DFT results

compound; space group; theory; remark; E − E(Imm2 ordering) [meV/atom]
SbAs; C2/c; TM; doubtful: it includes the strain energy of another functional's geometry; 30.33
Pb2CdS2Se; C2/m; AM05; doubtful: it includes the strain energy of another functional's geometry; -1.724